Computed values

Crystal, Space group, System, Theory, Result
VO2, P42/mnm, on the lattice of SnO2, GGA-PBEsol, density of states within about 0.2 eV of the Fermi level 1.064 states/eV per atom; spin polarisation near the Fermi level 100 %; largest spin moment on one atom 0.992 μB
MoPdGe, P6̄2m, (101̄0) in-plane biaxial strain of -3%, GGA-PBE, "density of states within about 0.2 eV of the Fermi level 0.852 states/eV per atom; energy relative to the unstrained cell 23.98 meV/atom; mean in-plane stress, positive in tension -8.483 GPa"
TiNbGe₂Si₂, C2, -1% axial strain in the [100] direction, GGA-PBEsol, "density of states within about 0.2 eV of the Fermi level 0.274 states/eV per atom; energy relative to the unstrained cell 1.468 meV/atom; uniaxial stress, positive in tension -3.129 GPa"
WNi₄, I4/m, -, GGA-PBE, density of states within about 0.2 eV of the Fermi level 0.909 states/eV per atom